4H-SiC, Si_{i}, 4H polytype, charge -2, C1 symmetry
functional: HSE06 at r2SCAN's lattice
remark: further local modes may be missing
mean distance from Si to 2 C neighbours (for the defect's Si): 1.858 Å